According to DFT-LDA, C$_8$H$_{10}$BrNO (space group P$\bar{1}$) (remark: doubtful) has an orientationally averaged effective hole mass (harmonic average) of 5.832 m0.
At the PBEsol+D3(BJ) level, Cd$_2$SiGeP$_3$Bi (space group P1) shows an orientationally averaged effective hole mass (harmonic average) of 0.112 m0.
At the HSE level, BaSiSe3 (space group C2/m) (remark: doubtful) shows an orientationally averaged effective hole mass (harmonic average) of 1.043 m0.
At the HSE06+D3 level, C$_7$H$_7$NO$_2$S$_4$ (space group P2$_1$/c) (at 2 GPa) (remark: doubtful) shows an orientationally averaged effective hole mass (harmonic average) of 4.283 m0.
At the r²SCAN level, Sr$_2$GeO$_4$ (strontium orthogermanate) (space group Fddd) (remark: doubtful) shows an orientationally averaged effective hole mass (harmonic average) of 1.872 m0.
At the GGA-PBEsol level, Cs$_2$HI (space group P4/mbm) shows an orientationally averaged effective hole mass (harmonic average) of 2.814 m0.
At the DFT-LDA level, half-Heusler TiNiGe (space group F-43m) (+0.8% uniaxial strain along [111]) shows an orientationally averaged effective hole mass (harmonic average) of 0.884 m0, an E(ε) − E(0) of 0.592 meV per atom and a uniaxial normal stress (compression negative) of 2.075 GPa.
At the WC level, Zn$_2$RbI$_5$ (space group C2) (remark: doubtful) shows an orientationally averaged effective hole mass (harmonic average) of 0.858 m0.
At the PBEsol+D3 level, ordered Mg$_{0.5}$Cd$_{0.25}$Zn$_{0.25}$O (space group Pm) shows an orientationally averaged effective hole mass (harmonic average) of 0.998 m0.
At the MS2 level, Ne (space group Fm-3m) (remark: doubtful) shows an orientationally averaged effective hole mass (harmonic average) of 5.675 m0.
At the TASK level, Al$_2$LuYO$_6$ (space group P$\bar{3}$m1) (-1% uniaxial strain along [1-100]) shows an orientationally averaged effective hole mass (harmonic average) of 1.293 m0.
According to mBJ, γ-trigermanium tetranitride (space group Fd$\bar{3}$m) (remark: doubtful) has an orientationally averaged effective hole mass (harmonic average) of 1.001 m0.
According to vdW-DF2, ordered Hf$_{0.5}$Zr$_{0.5}$Mo$_2$O$_8$ (space group C2) (+1% biaxial strain in the (001) plane) (remark: doubtful) has an orientationally averaged effective hole mass (harmonic average) of 2.148 m0.
At the GGA-PBEsol level, SrTaH7 (space group P21/m) (at 3 GPa) shows an orientationally averaged effective hole mass (harmonic average) of 0.659 m0.
According to GLLB-SC, ordered In$_{0.5}$Al$_{0.5}$Se (space group I$\bar{4}$2d) has an orientationally averaged effective hole mass (harmonic average) of 0.529 m0.
According to GGA-PBEsol, Ti2GeSiO8 (space group I-4) (remark: doubtful) has an orientationally averaged effective hole mass (harmonic average) of 1.539 m0.
According to GGA-PBEsol, IrLi$_2$AgH$_6$ (space group P$\bar{3}$m1) has an orientationally averaged effective hole mass (harmonic average) of 0.602 m0, a G$_{Hill}$ of 14.14 GPa, a polycrystalline Young's modulus (Hill) of 37.64 GPa, an elastic tensor component C$_{11}$ of 65.33 GPa and an elastic tensor component C$_{12}$ of 13.63 GPa.
At the rev-vdW-DF2 level, ordered Sn$_{0.5}$Ge$_{0.5}$S$_{0.5}$Te$_{0.5}$ (space group Pm) (+3% uniaxial strain along [010], other dimensions held) shows an orientationally averaged effective hole mass (harmonic average) of 0.237 m0, an E(ε) − E(0) of 4.587 meV per atom and a uniaxial normal stress (compression negative) of 1.905 GPa.
At the WC level, HfO$_2$ (hafnium(IV) oxide) (space group Pa$\bar{3}$) (on the lattice of PtO2) shows an orientationally averaged effective hole mass (harmonic average) of 0.926 m0.
According to r2SCAN+D3(BJ), ordered GaSe$_{0.5}$S$_{0.5}$ (space group Cm) has an orientationally averaged effective hole mass (harmonic average) of 0.362 m0, a G$_{Hill}$ of 16.96 GPa, a polycrystalline Young's modulus (Hill) of 42.04 GPa, a ν$_{VRH}$ of 0.239 and a speed of sound (longitudinal, polycrystalline) of 3.326 km s⁻¹.
At the GGA-PBEsol level, Ag$_3$AsS$_4$ (silver tetrathioarsenate) (space group Pmn2$_1$) (+2% biaxial strain in the (100) plane) (remark: doubtful: the gap is so narrow that the bands may be inverted) shows an orientationally averaged effective hole mass (harmonic average) of 0.873 m0.
At the r²SCAN level, C$_{12}$H$_{28}$NiP$_2$Se$_4$ (space group P2$_1$/c) (at 6 GPa) (remark: doubtful) shows an orientationally averaged effective hole mass (harmonic average) of 7.520 m0.
According to r2SCAN+D3(BJ), SiH4 (space group I-43m) (-0.8% biaxial strain in the (111) plane) (remark: doubtful) has an orientationally averaged effective hole mass (harmonic average) of 1.309 m0.
At the GGA-PBEsol level, Bi$_2$Si$_2$O$_7$ (space group C2/m) (+1% biaxial strain in the (001) plane) shows an orientationally averaged effective hole mass (harmonic average) of 0.891 m0, an E(ε) − E(0) of 1.152 meV per atom and an average in-plane stress (tensile positive) of 1.492 GPa.
At the r²SCAN level, Al2SSe2 (space group Cc) (-0.5% uniaxial strain along [001]) shows an orientationally averaged effective hole mass (harmonic average) of 1.529 m0, an E(ε) − E(0) of 0.153 meV per atom and a uniaxial normal stress (compression negative) of -0.375 GPa.
At the GGA-PBEsol level, Ba$_2$LiO$_6$Br (space group Fm$\bar{3}$m) (remark: doubtful) shows an orientationally averaged effective hole mass (harmonic average) of 1.589 m0.
At the HISS+SOC level, ordered CdHf$_{0.5}$Zr$_{0.5}$N$_2$ (space group P2/m) (remark: doubtful) shows an orientationally averaged effective hole mass (harmonic average) of 0.560 m0.
According to mBEEF, KGaS$_2$ (potassium gallium disulfide) (space group C2) has an orientationally averaged effective hole mass (harmonic average) of 1.909 m0.
At the DFT-LDA level, C$_{10}$H$_4$N$_2$S$_2$ (space group P$\bar{1}$) (+1% biaxial strain in the (010) plane) shows an orientationally averaged effective hole mass (harmonic average) of 2.094 m0.
According to BEEF-vdW, C$_{34}$H$_{44}$ (space group P$\bar{1}$) (at 0.5 GPa) (remark: doubtful) has an orientationally averaged effective hole mass (harmonic average) of 7.478 m0.
According to AM05, Be$_4$KAs$_3$ (space group P4/mmm) has an orientationally averaged effective hole mass (harmonic average) of 0.250 m0.
At the r²SCAN level, Al$_4$In$_3$As$_6$Sb (space group Imm2) (on the lattice of Ga3Al4As6Sb) (remark: doubtful) shows an orientationally averaged effective hole mass (harmonic average) of 0.427 m0.